DFT results

| compound | system | functional | remark | E_seg,min (from a substitutional site in bulk NiAl, negative if bound) [eV] |
|---|---|---|---|---|
| Sn substituting for Al at the Σ3 (112)[1-10] symmetric tilt grain boundary in CsCl-type NiAl | one solute atom per 0.80 nm² | RPBE | not checked against measurements | -0.31 |